1. Rh(CH2CHCH2)(CH2CHCH) adsorbed on the Al/Rh termination of RhAl(110): optB88-vdW//rev-vdW-DF2 (remark: the same calculation in rev-vdW-DF2 missed its lab check) ΔE_f (vs. Rh(s), CH4(g), H2(g)) 5.04 eV
2. amorphous multicomponent oxide with In, Ga and Zn cations in a mole ratio of 2:1:2, Ga atom (with a share of the trapped electrons; neighbours O at 1.86, 1.87 and 1.96 Å; nearest metal Zn at 2.47 Å; 4.33 Å from the defect) at an O vacancy holding one H (charge -1; as H on metal; the missing O was bonded to 2 In and 2 Zn; nearest metals Zn at 2.0 Å, In at 2.1 Å, In at 2.3 Å, Zn at 2.4 Å and Ga at 2.7 Å): r2SCAN ΔSCF (remark: not checked against measurements; a learned potential made the glass; it may ionize in a larger cell; metals trap two of the electrons, and in HSE06 such forms are almost never as stable as charge +1; without the cell's charged background, about 0.2 eV higher per unit of positive charge) Ga 2p core-level binding energy shift relative to the Ga average in the defect-free film -0.60 eV